DFT results

[r²SCAN+rVV10 with HSE06 band edges] interface between Ru(0001) and LiCl(001): Schottky barrier Φn = 3.62 eV
[r²SCAN with HSE06 band edges] β-Ga₂O₃(001) covered by W (remark: this method failed its lab check): Schottky barrier Φn = 0.20 eV, Schottky barrier Φp = 3.98 eV; vs expt.: W on Ga2O3 (β): Schottky barrier for electrons 1.05 eV (unintentionally doped, e-beam evaporated contact, ideality factor 2.68, I-V)